At the PBEsol level, Ag$_2$Cu$_3$F$_8$ (silver copper fluoride) (space group C2/m) shows a total magnetic moment per atom of 0.23 Bohr magnetons per atom.

At the HSE06 level, BaSr$_2$Fe$_3$O$_9$ (barium strontium iron oxide) (space group P$\bar{3}$m1) shows a total magnetic moment per atom of 0.80 Bohr magnetons per atom.

According to HISS, the (001) surface of CrRh2Te4 (space group C2/m) (17.8 Å film) has a total magnetic moment per atom of 0.51 Bohr magnetons per atom.

At the r2SCAN level, a (11$\bar{2}$0)-oriented surface of Co-Cu-Al compound CoCu$_2$Al$_4$ (space group R$\bar{3}$m) (4.1-Å-thick slab) shows a total magnetic moment per atom of 0.29 Bohr magnetons per atom.